Computed values

formula & system & functional & remark & ¹⁷⁷Hf Fermi contact hyperfine interaction [MHz] & dipolar ¹⁷⁷Hf hyperfine coupling constant T (A∥ = a_iso + 2T) [MHz] \\
\hline
monoclinic HfO2 & carbon–scandium complex (C_O–Sc_Hf), charge 0, spin 1/2, on the O site with 3 Hf at a mean 2.08 Å, about C1 symmetry, nucleus: Hf with 7 O at 2.03 to 2.23 Å, 3.13 Å from the atom with the most spin & r²SCAN on HSE06 geometries & the isotropic part lacks core polarization & 25.0 & 1.50 \\